Q: What does r²SCAN give for Th4AmO10 (space group I4/mmm)?
A: The theoretical band gap in the presence of spin-orbit coupling is 0.00 eV.

Q: What does r²SCAN give for LiCa2InO4 (space group P2/m)?
A: The electron effective mass m_n* (density of states) is 0.37 mₑ, the effective conduction band density of states (300 K) is 5.8e+18 cm^-3, the energy separation to the next conduction band is 1.96 eV, the hole effective mass m_p* is 2.5 mₑ, the density of states effective mass of holes is 7.9 mₑ and the 300 K effective density of valence-band states N_V is 5.5e+20 cm^-3.